| crystal | symmetry | system | theory | result |
|---|---|---|---|---|
| Mg2SnGeP4 | I-4 | - | r²SCAN | powder SHG coefficient 50.1 pm/V; d_max for E(2ω) ∥ E(ω) 68.5 pm/V; Miller's ratio 0.131 pm/V |
| ThNBr | P4/nmm | at 600 K | r2SCAN+rVV10 | 50% thermal conductivity accumulation frequency at 100 nm grain size 88 1/cm; 90% thermal conductivity accumulation frequency at 100 nm grain size 464 1/cm |